DFT results

Calculations on InBi₂SbSe₆ (space group R3m, #160) with LDA (remark: doubtful) yield an electron band mass of 0.22 m0.
With GGA-PBEsol, we obtain for scheelite-type silver pertechnetate an electron band mass of 1.05 m0.
Calculations on cubic perovskite cesium tin fluoride with GGA-PBEsol yield an electron band mass of 0.33 m0.
With GGA-PBE, we obtain for ordered Cd₀.₅Mg₀.₃₇₅Zn₀.₁₂₅Te (space group I4̄m2, #119) (pressure: 1 GPa) an electron band mass of 0.11 m0.
With PBEsol+D3, we obtain for Al₂GaN₂P (space group P2₁, #4) (+2% uniaxial strain parallel to [100]) an electron band mass of 0.40 m0.
With GGA-PBE, we obtain for Ta₂LuYO₈ (space group P2, #3) an electron band mass of 2.11 m0.
With GLLB-SC, we obtain for monoclinic lithium metaborate (-1% biaxial strain parallel to (001)) an electron band mass of 0.67 m0.
Calculations on ordered Na₀.₅Li₀.₅LuO₂ (space group I4̄m2, #119) with GGA-PBEsol yield an electron band mass of 0.40 m0.
Calculations on As₂SiMoO₈ (space group Pm, #6) with RPBE yield an electron band mass of 1.70 m0.
With GGA-PBEsol, we obtain for NbBiPb₂O₆ (space group Pmm2, #25) (pressure: 2 GPa) an electron band mass of 0.50 m0.
Calculations on zinc-blende aluminum nitride (-1% biaxial strain parallel to (111)) with PW91 yield an electron band mass of 0.37 m0.
Calculations on lead hafnate (space group Pbam, #55) (+0.5% uniaxial strain parallel to [010]) with GGA-PBE yield an electron band mass of 0.34 m0.